At the r2SCAN+rVV10//rev-vdW-DF2 level, the reaction Ru(EtCp)(dmpd)* → Ru(CH3C(CH)CHC(CH2)CH3)(EtCp)* + H* on Ru(0001) precovered with 1.3 dmpd per nm² (1.59 nm² cell, dmpd: 2,4-dimethylpentadienyl) (remark: the same calculation in rev-vdW-DF2 missed its lab check on clean surfaces' barriers; any barrier to entering the layer is left out) shows an energy of the transition state relative to the gas-phase reactant of -0.90 eV. According to r2SCAN+rVV10, the reaction O-H* + NiCp2 → O-Ni(C5H5)* + CpH (first ligand exchange) on α-cristobalite SiO2(101) with 4.9 single silanols per nm² (1.63 nm² cell) (remark: this method missed its lab check on barriers) has an activation barrier (from the adsorbed state) of 1.01 eV, a transition-state energy (relative to the separated reactants) of 0.34 eV, a reverse barrier (from the adsorbed products) of 0.55 eV and an overall barrier (largest rise from any state to a later one, desorption included) of 1.29 eV. According to r2SCAN+rVV10, a free-standing (111) slab of polar orthorhombic (Pca21) Hf0.5Zr0.5O2 with 5 cation layers (P ∥ c, alternating Hf/Zr planes, 1×2 cell, 3 OH⁻ (+ face) and 3 H⁺ (− face) adsorbed per 91 Å²) (remark: not checked against measurements) has a mean bond length of OH bound to 2 cations (at the polarization's positive face) of 2.20 Å and a mean Bader charge of OH bound to 2 cations (at the polarization's positive face) of -0.70 e. At the r2SCAN+rVV10//rev-vdW-DF2 level, an adlayer of atomic Cu on Cu(111) (0.9 nm² cell) (remark: not checked against measurements; lies above a mixture of thinner and denser layers in rev-vdW-DF2) shows a mean formation energy per adsorbate (4.4 per nm², against Cu(s)) of 0.59 eV, a mean formation energy per adsorbate (6.7 per nm², against Cu(s)) of 0.48 eV, a mean formation energy per adsorbate (8.9 per nm², against Cu(s)) of 0.35 eV, a mean formation energy per adsorbate (11.1 per nm², against Cu(s)) of 0.28 eV, a mean formation energy per adsorbate (13.3 per nm², against Cu(s)) of 0.18 eV and a mean formation energy per adsorbate (15.5 per nm², against Cu(s)) of 0.11 eV. According to r2SCAN-D4/SMD//B3LYP-D4 with no outer waters and a literature proton hydration energy, the reaction [SnCl2(H2O)2](aq) ⇌ [SnCl2(OH)]⁻(aq) + H2O + H⁺(aq) (remark: the same calculation in ωB97M-V/SMD missed its lab check; the method's mean absolute error on like measurements is 4.0 log units) has a pKa at 25 °C of 3.4. At the RPBE on r2SCAN+rVV10 geometries level, a shorted capacitor of polar (Pca21) HfO2 (111) between Ru(0001) electrodes (6 cation planes thick, hcp Ru strained to fit the film, abrupt single-domain model, polarization counted from cubic fluorite, polarized from bottom to top, with one O vacancy in the outermost layer at the top interface, one per 45 Å², neutral cell) (remark: not checked against measurements) shows a vacancy formation energy (relative to O2 at 0 K, uncorrected) of 3.42 eV. At the LAK on r2SCAN geometries level, a Ga atom (bonded to 4 O; 2.86 Å from the defect) at interstitial H (charge -1; as a hydroxyl; nearest metals Zn at 2.4 Å, Zn at 2.5 Å, Ga at 2.8 Å, Ga at 2.9 Å and Zn at 2.9 Å) in amorphous mixed oxide of indium, gallium and zinc in the atomic proportions 1:3:6 (remark: such values missed their lab check; a learned potential made the glass; it may ionize in a larger cell; metals trap two of the electrons, and in HSE06 such forms are almost never as stable as charge +1) shows a quadrupole coupling C_Q of ⁷¹Ga of 18.3 MHz. At the PBE0-D4//rev-vdW-DF2 level, Nb2Cl10(cr) (crystalline molecular solid, P21/c symmetry, primitive-cell Z = 2) (remark: the same calculation in rev-vdW-DF2 missed its lab check on differences between like compounds; melting and decomposition are ignored) shows a log10 of the vapor pressure in Pa (0 °C) of 1.2, a log10 of the vapor pressure in Pa (25 °C) of 2.3, a log10 of the vapor pressure in Pa (50 °C) of 3.3, a log10 of the vapor pressure in Pa (100 °C) of 4.8 and a sublimation temperature at a vapor pressure of 1 Torr of 293 K. At the DFT-r2SCAN level, an interstitial metal atom, Ru, in a-SiN:H with hydrogen concentration of 20 at.% (q = 0, mean over supercells) (remark: the glass is a bond-switching model) shows a Bader charge of Ru (at the start of migration) of -0.16 e, a net spin moment (at the start of migration) of 0 μB, a distance from Ru to its nearest atom (at the start of migration) of 1.61 Å and a strain energy of the glass (at the start of migration) of 5.12 eV. According to DFT-PBEsol, N substituting for O in alpha-Al2O3 (R-3c, no. 167) (neutral charge state with 1 unpaired electron) has a distance from N to Al (the 2 nearest Al) of 1.89 Å, a stretching force constant between N and Al (the 2 nearest Al) of 9.7 eV/Å², a distance from N to Al (the 3rd to 4th nearest Al) of 2.01 Å and a stretching force constant between N and Al (the 3rd to 4th nearest Al) of 2.3 eV/Å². According to PBEsol ΔSCF on HSE06 geometries, a Si atom (bonded to 4 O at 1.57 to 1.77 Å; 2.1 Å from the defect's centre; 5.9 Å into the amorphous SiO2 from the interface) at an O vacancy (charge +2; 4.4 Å into the amorphous SiO2 from the interface) in a stack of amorphous SiO2 on an amorphous InGaZnO4 substrate (structural model 2) (remark: atoms' shifts narrowly missed their lab check; one small model of the interface; not converged with the cell's size; a final state kept from drawing electrons into an empty level; the frozen core made Si's shifts 12% too large in test molecules) has a core-level Si 2p binding-energy shift (relative to the mean line inside the amorphous SiO2 without the defect) of 2.32 eV, an initial-state part of the Si 2p shift (relative to the mean line inside the amorphous SiO2 without the defect) of 2.33 eV and a final-state (screening) part of the Si 2p shift (relative to the mean line inside the amorphous SiO2 without the defect) of -0.01 eV. According to CCSD(T)//ωB97X-D3(BJ), the gas-phase dissociative ionization e⁻ + AgCl(CO) → Ag(CO)⁺ + Cl + 2 e⁻ (remark: not checked against measurements) has a thermochemical threshold energy at 0 K of 10.72 eV. According to B2GP-PLYP-D3(BJ)//ωB97X-D3(BJ), the gas-phase dissociative ionization e⁻ + HfMeF3 → HfF3⁺ + CH3 + 2 e⁻ (remark: not checked against measurements) has a thermochemical threshold energy at 0 K of 11.46 eV. According to r2SCAN+rVV10, the reaction GeH4(g) → GeH3* + H* (dissociative adsorption; GeH3 goes to the Si adatom and H to the Si rest atom) at an adatom and the nearest rest atom (bare Si and bare Si) on clean Si(111)-(2×2) adatom reconstruction (surface cell area 1.54 nm²) has a zero-point correction to the activation barrier (from the adsorbed state) of -0.09 eV, a zero-point correction to the transition-state energy (relative to the separated reactants) of -0.08 eV, a zero-point correction to the adsorption energy before reaction of 0.01 eV and a zero-point correction to the reaction energy (from the separated reactants to the product) of 0.06 eV. According to HSE06 on r2SCAN geometries, an O atom (bonded to 1 In, 1 Ga and 1 Zn; 3.02 Å from the defect) at interstitial H (charge -1; as a hydroxyl; nearest metals Ga at 2.3 Å, Zn at 2.4 Å, Zn at 2.7 Å, Ga at 2.8 Å and In at 2.9 Å) in a-InGaZnO4 at a low density of 5.53 g/cm³ (remark: such values missed their lab check; a learned potential made the glass; metals trap two of the electrons, and in HSE06 such forms are almost never as stable as charge +1) has a quadrupole coupling C_Q of ¹⁷O of -5.81 MHz. According to ωB97M-V//ωB97X-D3(BJ), ion-pair production in the gas phase (e + FeH2(CO)2 → FeH(CO)2⁺ + H⁻ + e) (remark: not checked against measurements; a ground state's spin is unsure; a structure keeps a stray imaginary mode) has a thermochemical threshold energy at 0 K of 9.05 eV.